Simulation summary

Task: estimate the DD-PBE0 on HSE06 geometries result for a pair made of Al substituting for Mg and Ti substituting for Mg in Mg1 O1 [Fm3̄m] (charge +1, spin 1, about C2v symmetry, nucleus: Ti with 6 O at 2.14 to 2.17 Å, part of the defect and with the most spin) (remark: not checked against measurements).
Answer: ⁴⁷Ti quadrupolar coupling constant -32.6 MHz

Task: estimate the r2SCAN on HSE06 geometries result for Ni substituting for Ti in rutile (TiO₂) (charge -2, spin 1, about D2h symmetry, nucleus: Ti with 6 O at 1.87 to 2.01 Å, 2.9 Å from the atom with the most spin, mean of 2 alike) (remark: not checked against measurements).
Answer: ⁴⁷Ti quadrupolar coupling constant 20.1 MHz

Task: estimate the DD-PBE0 on HSE06 geometries result for a pair made of In substituting for Hf and Ti substituting for Hf in m-HfO₂ (charge 0, spin 1/2, about C1 symmetry, nucleus: Ti with 7 O at 1.89 to 2.27 Å, part of the defect, 2.05 Å from the atom with the most spin) (remark: not checked against measurements; a lower, rearranged state exists).
Answer: ⁴⁷Ti quadrupolar coupling constant 11.6 MHz

Task: estimate the DFT-HSE06 result for Ti substituting for Hf in hafnon (HfSiO₄) (charge -1, spin 1/2, about D2d symmetry, nucleus: Ti with 8 O at 2.12 to 2.27 Å, part of the defect and with the most spin) (remark: not checked against measurements).
Answer: ⁴⁷Ti quadrupolar coupling constant 80.8 MHz and η_EFG 0.00